First-principles data

Q: What does HSE06+D3 give for C12H10N2Te2 in P1, no. 1 (remark: doubtful)?
A: The electron band mass is 2.75 mₑ.

Q: What does r²SCAN give for Au2CdSiS3Se in Cm, no. 8?
A: The electron band mass is 0.45 mₑ.